Calculations on MnAg3Se4 (space group I-42m, #121) (opposite spins on successive (110) layers) with HSE06 yield a net spin moment of 0.0 Bohr magnetons per atom. With PBEsol, we obtain for Dy2BiO2 (space group I4/mmm) (at 10 GPa) a net spin moment of 2.0 Bohr magnetons per atom. Calculations on Mn2CrTe6 (space group C2/m, #12) (at the lattice parameters of V2CrTe6) with r2SCAN+rVV10 yield a net spin moment of 1.0 Bohr magnetons per atom. Calculations on Fe3Co4Pt3 (space group P3m1, #156) with optB86b-vdW yield a net spin moment of 1.6 Bohr magnetons per atom. With MS1, we obtain for Ca3MnN3 (space group Cmcm, #63) (remark: not the ground state) a net spin moment of 0.3 Bohr magnetons per atom. Calculations on MnPt4Cd3 (space group Pmmm, #47) with PBEsol yield a net spin moment of 0.6 Bohr magnetons per atom. With r2SCAN, we obtain for Fe3Co3Pt2Ni2 (space group P4mm, #99) a net spin moment of 1.7 Bohr magnetons per atom. With PBEsol, we obtain for CoNiB (space group Aem2) (-1.5% biaxial strain in the (100) plane) (remark: doubtful) a net spin moment of 0.2 Bohr magnetons per atom.